DFT results

[r2SCAN+rVV10] hexagonal ZnIn2S4 (No. 164): r2SCAN Boltzmann-transport lattice thermal conductivity κl along the best-conducting direction at 300 K = 5.64 W/(m K)